crystal, space group, case, theory, surface energy σ [J m-2]
BiMo2O10, P2_1/m, (10-1)-oriented surface, r2SCAN+rVV10, 0.26